Simulation summary

According to DFT-r2SCAN, SrPd3P (P4/nmm, No. 129) has a wavelength (dip in reflectance) of 410 nm and a reflectance (dip in reflectance) of 41 %.

According to DFT-r2SCAN, La3In3AlGe2 (P-62m, No. 189) has a wavelength (dip in reflectance) of 630 nm and a reflectance (dip in reflectance) of 52 %.

According to DFT-r2SCAN, Sc2TiZn (P4/mmm, No. 123) has a wavelength (dip in reflectance) of 410 nm and a reflectance (dip in reflectance) of 42 %.

According to DFT-r2SCAN, HfZr2TiCu2 (P4mm, No. 99) has a wavelength (dip in reflectance) of 620 nm and a reflectance (dip in reflectance) of 56 %.